Calculated properties

We ran r2SCAN+rVV10 on a single Co adatom at a B step (with a triangular microfacet) of Cu(111) and found that its nearest-neighbour distance to Cu at the foot of the step is 2.37 Å, its Bader charge at the foot of the step is 0.20 e and its magnitude of the Hirshfeld-partitioned spin moment at the step foot is 2.07 μ_B.